First-principles data

Within PBE, a substitutional Te impurity at the Cl site (Te_{Cl}) in a sheet of ScCl₃ (1-in-24 replacement) is found to have a lattice constant a of 6.519 Å, a distance between the outermost atomic planes of 3.463 Å, a mean distance between the dopant and its 2 nearest neighbours of 2.926 Å and an areal strain based on area per atom of 0.712 %. CdO(001) surface [P4₂/mnm] (5.4 Å thick film) was studied in PBEsol, where its computed energy gap equals 0.47 eV. In the lab, bulk CdO (Fm-3m) shows an optical gap of 2.3 eV. cuprite-structure Ag₂O(111) surface (10.7 Å thick film) was studied in PBE (remark: doubtful: it includes the strain energy of another functional's geometry), where its surface energy equals 0.39 J/m2. Within PBE+D3(BJ), a neutral Bi-on-Se antisite (6-fold site) in laitakarite (Bi4Se3) [R-3m] (28-atom cell, Se-rich) (remark: doubtful) is found to have a defect formation enthalpy ΔHf of 1.96 eV.